First-principles data

With PBEsol on rescaled r2SCAN geometries, we obtain for the Co_Cu-N_i pair in Cu (Fm3̄m) (108-atom host supercell) (remark: not checked against measurements; the functionals find different magnetic states; only an order of magnitude, with no vibrational entropy) a log₁₀ Keq for the pairing reaction X + Y ⇌ XY at 100 °C (dilute limit, concentrations normalized per host atom) of 11.2 and a log₁₀ Keq for the pairing reaction X + Y ⇌ XY at 400 °C (dilute limit, concentrations normalized per host atom) of 6.6.
Calculations on the Mo_Ru-H_i pair in Ru (P6₃/mmc) (96-atom host supercell) with PBEsol on rescaled r2SCAN geometries (remark: not checked against measurements; only an order of magnitude, with no vibrational entropy) yield a log₁₀ Keq for the pairing reaction X + Y ⇌ XY at 100 °C (dilute limit, concentrations normalized per host atom) of 1.7 and a log₁₀ Keq for the pairing reaction X + Y ⇌ XY at 400 °C (dilute limit, concentrations normalized per host atom) of 1.6.